Simulation summary

[r2SCAN] Mg segregated at the Σ3 (112)[1-10] symmetric tilt grain boundary in fcc Al, one solute atom per 0.78 nm² (remark: this method missed its lab check): min E_seg vs. substitutional solute in bulk Al (E_seg < 0: segregation favored) = -0.23 eV
[r2SCAN] Sc at the Al(111)/TiN(111) coincidence interface with Ti-terminated TiN, substituting for Al 3.6 Å from the interface plane, one solute atom per 0.90 nm², matched at 13:12 surface cells, rotated by 16.1°, TiN strained by -1.7% and -1.7% (remark: not checked against measurements; an idealized interface, with no sites tried inside the TiN): solute binding energy relative to a substitutional site in bulk Al, negative if bound = 0.15 eV